{"formula": "CrHf on amorphous HfSiO4", "xc": "r²SCAN", "remark": "a learned potential made the glass", "work function of the separated electrode [eV]": 3.428, "rigid work of separation [J/m2]": 2.512}
{"formula": "MgPt on amorphous Al2O3", "xc": "r²SCAN", "remark": "a learned potential made the glass", "work function of the separated electrode [eV]": 3.433, "rigid work of separation [J/m2]": 1.952}
{"formula": "crystalline TaZr on amorphous HfSiO4 with 7 O/nm² between them", "xc": "r²SCAN", "remark": "a learned potential made the glass", "work function of the separated electrode [eV]": 3.317, "rigid work of separation [J/m2]": 2.234}
{"formula": "a-ZrO₂ with a crystalline Zr₃AlC₄ overlayer", "xc": "r²SCAN", "remark": "a learned potential made the glass", "work function of the separated electrode [eV]": 4.250, "rigid work of separation [J/m2]": 3.563}
{"formula": "a-HfO₂ with a crystalline PtW overlayer, with 2 O/nm² at the interface", "xc": "r²SCAN", "remark": "a learned potential made the glass", "work function of the separated electrode [eV]": 5.421, "rigid work of separation [J/m2]": 2.862}
{"formula": "a-Al₂O₃ with a crystalline V₃NbC₄ overlayer, with 2 O/nm² at the interface", "xc": "r²SCAN", "remark": "a learned potential made the glass", "work function of the separated electrode [eV]": 5.248, "rigid work of separation [J/m2]": 2.023}
{"formula": "a-HfO₂ with a crystalline W₃YN₄ overlayer, with 7 O/nm² at the interface", "xc": "r²SCAN", "remark": "a learned potential made the glass", "work function of the separated electrode [eV]": 4.360}
{"formula": "InNi on amorphous ZrO2", "xc": "r²SCAN", "remark": "a learned potential made the glass", "work function of the separated electrode [eV]": 4.099, "rigid work of separation [J/m2]": 0.474}
{"formula": "a-HfSiO₄ with a crystalline Ta₃Zr overlayer, with 2 O/nm² at the interface", "xc": "r²SCAN", "remark": "a learned potential made the glass", "work function of the separated electrode [eV]": 3.769, "rigid work of separation [J/m2]": 2.302}
{"formula": "a-HfO₂ with a crystalline W₃Ir overlayer", "xc": "r²SCAN", "remark": "a learned potential made the glass", "work function of the separated electrode [eV]": 4.798, "rigid work of separation [J/m2]": 3.088}
{"formula": "a-ZrO₂ with a crystalline NbWC₂ overlayer, with 4.5 O/nm² at the interface", "xc": "r²SCAN", "remark": "a learned potential made the glass", "work function of the separated electrode [eV]": 5.372}
{"formula": "crystalline Ti3ZrN4 on amorphous Al2O3 with 4.5 O/nm² between them", "xc": "r²SCAN", "remark": "a learned potential made the glass", "work function of the separated electrode [eV]": 5.282}